Computed values

1. gaseous MoSCl3, name: trichlorosulfidomolybdenum: ωB97X-D3(BJ) largest ∠Cl–Mo–S 117 degrees